Task: estimate the PET-OMat-S (machine-learned potential) result for CeRuFe in Imma.
Answer: lowest ω_opt(Γ) (< 0 if imaginary) 86.20 cm-1

Task: estimate the DFT (r2SCAN) result for trigonal Mg3Cd2ZnTe6 in P3m1.
Answer: lowest ω_opt(Γ) (< 0 if imaginary) 20.17 cm-1

Task: estimate the SevenNet-0 (machine-learned potential) result for tetragonal Sr2Au10AlGa in P-4m2.
Answer: lowest ω_opt(Γ) (< 0 if imaginary) -27.91 cm-1

Q: What does SevenNet-l3i5 (machine-learned potential) give for tetragonal LaCoGe in I41md?
A: The lowest ω_opt(Γ) (< 0 if imaginary) is 35.70 cm-1.

Task: estimate the SevenNet-0 (machine-learned potential) result for monoclinic MgCuF6 in C2/m (remark: doubtful: it relaxed to a cell whose proportions differ from the given one's by over 8%).
Answer: lowest ω_opt(Γ) (< 0 if imaginary) 15.96 cm-1

Task: estimate the PET-OMat-S (machine-learned potential) result for cubic Mo2PtNiSi2 in F-43m.
Answer: lowest ω_opt(Γ) (< 0 if imaginary) -34.43 cm-1

Q: What does DFT (PBEsol) give for hexagonal La2O3 (-1% uniaxial strain along [11-20])?
A: The lowest ω_opt(Γ) (< 0 if imaginary) is 103.6 cm-1, the mean clamped-ion dielectric constant is 4.870 and the direction-averaged n(0) is 2.207.
As measured, unstrained La2O3 (P-3m1) has an electronic permittivity of 4 (from refractive index squared) and a refractive index of 2.03 (at 589 nm, only one index listed).

Q: What does MACE-MPA-0 (machine-learned potential) give for rhombohedral Hf3Cr2C2N3 in R3m?
A: The lowest ω_opt(Γ) (< 0 if imaginary) is -59.54 cm-1.

Task: estimate the DFT (PBEsol) result for tetragonal Zr4N2O5 in I4cm.
Answer: lowest ω_opt(Γ) (< 0 if imaginary) 130.8 cm-1

Q: What does SevenNet-l3i5 (machine-learned potential) give for monoclinic Au2Al2GeO6 in C2/m?
A: The lowest ω_opt(Γ) (< 0 if imaginary) is 94.05 cm-1.

Q: What does PET-OMat-S (machine-learned potential) give for monoclinic Hg2GaAlCl4 in Cm?
A: The lowest ω_opt(Γ) (< 0 if imaginary) is 14.48 cm-1.

Task: estimate the DFT (PBEsol) result for tetragonal BeRuSi in I4mm.
Answer: lowest ω_opt(Γ) (< 0 if imaginary) 289.6 cm-1

Q: What does DFT (PBEsol) give for monoclinic Pd2Cu3In2 in C2/m?
A: The lowest ω_opt(Γ) (< 0 if imaginary) is 65.81 cm-1.

Task: estimate the MACE-MPA-0 (machine-learned potential) result for orthorhombic Ir4PdNi in Amm2.
Answer: lowest ω_opt(Γ) (< 0 if imaginary) 71.28 cm-1

Q: What does PET-MAD-S 1.6 (machine-learned potential) give for orthorhombic Fr3CsBrCl3 in Amm2?
A: The lowest ω_opt(Γ) (< 0 if imaginary) is 18.61 cm-1.

Task: estimate the MACE-MPA-0 (machine-learned potential) result for hexagonal HfMnGaC in P-6m2.
Answer: lowest ω_opt(Γ) (< 0 if imaginary) 61.17 cm-1

Q: What does DFT (PBEsol) give for hexagonal Ca2Zn2GeSn in P-6m2?
A: The lowest ω_opt(Γ) (< 0 if imaginary) is -65.52 cm-1.

Q: What does r2SCAN+D3(BJ) give for monoclinic CsScH2P2O8 in P21/c (+4.5% uniaxial strain along [100], other dimensions held)?
A: The lowest ω_opt(Γ) (< 0 if imaginary) is 34.40 cm-1, the mean clamped-ion dielectric constant is 2.696 and the direction-averaged n(0) is 1.642.

Task: estimate the HISS result for cubic Re3Si in Fm-3m.
Answer: lowest ω_opt(Γ) (< 0 if imaginary) 132.9 cm-1

Task: estimate the DFT (PBEsol) result for monoclinic Fe2Pt3Pd7 in C2/m.
Answer: lowest ω_opt(Γ) (< 0 if imaginary) 68.57 cm-1

Q: What does PET-OMat-S (machine-learned potential) give for tetragonal W2CoNiAl4 in P4mm?
A: The lowest ω_opt(Γ) (< 0 if imaginary) is 57.43 cm-1.

Q: What does DFT (r2SCAN) give for Pd4NiCuSn2 in Pmmm?
A: The lowest ω_opt(Γ) (< 0 if imaginary) is 83.85 cm-1.

Q: What does SevenNet-0 (machine-learned potential) give for monoclinic Mg3Cd2Zn3O8 in Cm?
A: The lowest ω_opt(Γ) (< 0 if imaginary) is 50.81 cm-1.

Task: estimate the MACE-MPA-0+D3(BJ) (machine-learned potential) result for tetragonal AgIn4AlSe8 in P-42m.
Answer: lowest ω_opt(Γ) (< 0 if imaginary) 35.00 cm-1